DFT results

* WMoO<sub>6</sub> in P2<sub>1</sub>: PBEsol (remark: doubtful) harmonic mean of the directional hole effective masses 1.694 m₀
* WMo<sub>3</sub>Te<sub>8</sub> in Imm2, +1.5% shear strain between [001] and [010]: rev-vdW-DF2 harmonic mean of the directional hole effective masses 1.502 m₀, E(ε) − E(0) 0.372 meV atom⁻¹, shearing stress (τ) 0.318 GPa